DFT results

Al₂SbBi, (110)-oriented film, about 9 Å thick, with arsenic in place of the outermost bismuth
functional: r²SCAN
calculated band gap: 0.98 eV

Ca-Au-Bi compound CaAuBi₂ (I4/mmm)
functional: PET-OMAD-S (machine-learned potential)
bulk elastic modulus: 53 GPa

Ta-Ru compound TaRu₂ (I4₁/amd), (101) surface, 7.6 Å thick
functional: r²SCAN
DOS near EF (about ±0.2 eV): 0.999 states/eV per atom

WCo2Al (P4/mmm)
functional: PBEsol+DMFT
largest paramagnetic-state d-shell local moment at long times: 0.153 μB
instantaneous d-shell moment (maximum over sites): 1.391 μB
quasiparticle mass enhancement 1/Z: 1.335

ordered In₀.₅Al₀.₅As₀.₅Sb₀.₅(100) surface (Pmn2₁), 19.5 Å thick
functional: HSE06
surface energy σ: 0.51 J/m²

Y-Sc-Pd compound YScPd₂ (P4/mmm), (110) surface, 9.5 Å thick
functional: PBEsol
WF: 3.32 eV

CaRuO4 (I41), neutral Cu interstitial, 24-atom cell
functional: PBEsol+U
net spin magnetization integrated over the cell: 0.997 μB
highest spin magnetic moment among all atomic sites: 0.905 μB

Mg-Hf-Ag compound Mg₅HfAg₄ (P4/mmm)
functional: PET-OMAD-S (machine-learned potential)
E_form: -0.15 eV/atom

Sr2Pt3Zn4In (C222)
functional: BEEF-vdW
DOS near EF (about ±0.4 eV): 0.395 states/eV per atom

lanthanum oxide (LaO₃) (Cmcm), (001) surface, 8.3 Å thick
functional: r²SCAN
surface energy σ: 0.64 J/m²

Hf₂TiSiO₈ (Cmm2)
functional: mBJ
calculated largest eigenvalue gap in the neighborhood of the Fermi level: 3.203 eV
calculated HOMO-LUMO gap: 3.203 eV

zirconium titanium molybdenum carbide (Zr₂TiMoC₄) (P1̄), P_C defect (next to 2 Mo, 1 Ti and 3 Zr), 1 out of 16
functional: MACE-MPA-0 (machine-learned potential)
energy of substitution: 0.01 eV

KTlCdSiS4 (I222)
functional: evGW0@r²SCAN
calculated band gap: 4.38 eV

CsRbLi2Se2 (P4mm)
functional: MGGAC
calculated largest eigenvalue gap in the neighborhood of the Fermi level: 3.667 eV
calculated HOMO-LUMO gap: 3.667 eV

Hf2PtAu, (001) film, about 13 Å thick (on the ordered crystal's own axes)
functional: r²SCAN
DOS near EF (about ±0.2 eV): 0.557 states/eV per atom

scandium niobium oxide (ScNb₂O₆) (P2₁/c), (010) surface, 4.8 Å thick
functional: SevenNet-l3i5 (machine-learned potential)
surface energy σ: 0.84 J/m²